First-principles data

When Si(NCO)4 adsorbed on SiOCH model surface of methylated a-SiO2 (2.8 Si-CH3/nm², 1.4 OH/nm²) (supercell area of 1.45 nm²) is calculated with HSE06-D3(BJ)//r2SCAN+rVV10 (remark: not checked against measurements; one patch of a glass that a learned potential made; the slab may have a lower form), the molecular adsorption energy (negative if bound) is -0.95 eV.

We ran ωB97M-V//r2SCAN+rVV10 on the reaction O-H* + MoOCl4 → O-MoOCl3* + HCl on a-HfO2 with an OH site density of 6.7 sites/nm² (supercell area of 1.19 nm²) (remark: not checked against measurements; one patch of a glass that a learned potential made) and found that its ΔE_rxn (separated reactants → separated products) is -1.73 eV.

When the reaction [C4H11O3Si]* + Mo(CO)6 → [C4H11O3Si]Mo(CO)5* + CO at a full inhibitor layer of butyltrihydroxysilane (bound by Si(nBu)(OH)3 → SiC4H11O3* + ½ H2; 5.6 per nm²), less one molecule per cell, on bare TiN(100) (1.78 nm² cell) is calculated with rev-vdW-DF2//r2SCAN+rVV10 (remark: not checked against measurements; a higher saddle may lie on the way; a structure isn't fully relaxed; from a constrained structure, not a true saddle; its electronic state is in doubt), the energy barrier with respect to the adsorbed state is 3.19 eV.

When the reaction MeSO3H → O3SMe* + H* (by O-H scission; MeSO3H = methanesulfonic acid) on bare Ru(0001) (1.01 nm² cell) is calculated with optB88-vdW//r2SCAN+rVV10 (remark: r2SCAN+rVV10 missed its lab check on barriers; a lower, reacted state exists), the energy barrier with respect to the adsorbed state is 0.10 eV.